pristine TiN(100), C atom (bonded to N and 2 C; 4.2 Å above the adsorbate-free surface's top heavy atom) of intact adsorbed benzotriazole, coverage 0.86 × 10¹⁴ cm⁻² / r²SCAN+rVV10 / C–N bond length: 1.36 angstrom / lower end of the C–C bond-length range: 1.39 angstrom / d_max(C–C): 1.41 angstrom
beta-Si3N4 (P63/m), C on Si's site next to Mg on Si's site, charge -1, C1 symmetry / PBEsol at r²SCAN's lattice (remark: further local modes may be missing) / shortest C–N bond length at the defect: 1.321 angstrom